DFT results

Q: What does r²SCAN-L give for C4V3W (space group Fmm2) (remark: doubtful: it includes the strain energy of another functional's geometry)?
A: The alloy formation enthalpy from the P-6m2 parent compounds VC and WC is 33.79 meV/atom.

Task: estimate the r²SCAN result for C4VW3 (space group Fmm2) (remark: doubtful: the cells may be in different spin or electronic states, so their differences needn't come from the stated change).
Answer: alloy formation enthalpy from the P-6m2 parent compounds VC and WC 19.49 meV/atom